Calculated properties

YPdZnGe2 (I-4m2) was studied in MACE-MPA-0 (machine-learned potential), where its compression modulus equals 97 GPa.
Within PET-OMat-S (machine-learned potential), SrSiP2 (I-42d) is found to have a compression modulus of 52 GPa.
Within PET-OMAD-S (machine-learned potential), RbMgAsCl6 (P312) is found to have a compression modulus of 17 GPa.
Within HSE06 hybrid DFT, W6PtAl (Pm-3) is found to have a compression modulus of 304 GPa.
Cu2P (copper phosphide) (Fm-3m) was studied in DFT-LDA, where its compression modulus equals 151 GPa.
Within MACE-MPA-0 (machine-learned potential), MgHgO2 (magnesium mercury oxide) (Pmmn) (remark: doubtful: the cell is unstable against strain in DFT) is found to have a compression modulus of 88 GPa.
Within MACE-MPA-0 (machine-learned potential), CuInAl4O8 (copper indium aluminum oxide) (F-43m) is found to have a compression modulus of 183 GPa.
Within DFT (PBEsol), the Al-Hf-Zn compound AlHfZn4 (P6/mmm) is found to have a compression modulus of 105 GPa.